Computed values

formula, symmetry, system, method, remark, result
Al4B4N4As3P, P-6m2, -, MACE-MPA-0+D3(BJ) (machine-learned potential), doubtful: it relaxed to a cell whose proportions differ from the given one's by over 8%, enthalpy of formation -0.29 eV/atom
zinc-blende gallium nitride, F-43m, "Eu_{Ga} defect, 1 out of 16", MACE-MPA-0 (machine-learned potential), -, ΔE_sub 0.68 eV